First-principles data

* WTi₂SiC₄ (P3m1, no. 156): DFT-r2SCAN density of states within about 0.2 eV of the Fermi level 0.305 states/eV per atom
* Al3BAs2P2 (Cm): PET-MAD-S 1.6 (machine-learned potential) bulk modulus 84 GPa